Calculated properties

Formula  Symmetry  System  Method  Remark  Result
Ca2In2S5  P-3m1  -  HSE06+D3  -  lattice parameter a 4.015 Å; length of lattice vector c 16.26 Å; density 3.438 g/cm3; mean nearest-neighbor separation 2.544 Å; average interlayer distance d 16.26 Å
tetragonal intermetallic Ti₈Sn  I4/mmm, #139  neutral Sn_Ti defect (next to 2 Sn and 10 Ti), 27-atom supercell  BEEF-vdW  -  electronic density of states near the Fermi level (within about 0.4 eV) 1.292 states/eV per atom
tetragonal intermetallic Dy₂Pd₂Cd (100)  P4/mbm, #127  3.8 Å thick film  DFT-PBEsol  -  net magnetization 1.87 Bohr magnetons per atom
Ga2Al2PAs3  Amm2  neutral As vacancy (site 1 of 2), 32-atom cell  DFT-PBEsol  doubtful  cell spin magnetic moment 0.329 μ_B; largest single-site spin moment (m_max) 0.037 μ_B
spinel Mg₂VO₄  -  -  TM  -  electronic density of states near the Fermi level (within about 0.4 eV) 0.365 states/eV per atom; electron spin polarization in an energy window around EF 100 %; largest single-site spin moment (m_max) 0.974 μ_B
HfNi2Si2  P4/nmm  Zr substituting for Hf, 1 in 8  r2SCAN+SOC  -  electronic density of states near the Fermi level (within about 0.4 eV) 0.426 states/eV per atom
orthorhombic hafnium platinum silicide HfPtSi₂  Pmn2₁, #31  -  DFT-r2SCAN  -  lattice parameter a 4.055 Å; unit-cell edge length b 5.768 Å; length of lattice vector c 5.258 Å
monoclinic ordered Sc₀.₄In₀.₄Ga₀.₂N  C2/m, #12  -  DFT-HSE06  -  CBM effective mass 0.21 m₀
tetragonal Y₄CS₃ (100)  I4/mmm, #139  10.8 Å thick film  r2SCAN+D3(BJ)  -  workfunction 2.22 eV
SnC  R-3m  (11-20) surface, 3.5 Å film  DFT-PBEsol  -  surface energy γ 0.67 J m-2
monoclinic sodium zirconium vanadium fluoride NaZr₂VF₁₁  C2/m, #12  O_F defect (site 4 of 5), 1 in every 22 substituted  DFT (LDA)  doubtful: it includes the strain energy of another functional's geometry  energy of substitution 0.91 eV
trigonal intermetallic ScAgGa  P31m, #157  Au_Ag defect (next to 3 Ga and 6 Sc), 1 in every 9 substituted  BEEF-vdW  -  energy of substitution -1.01 eV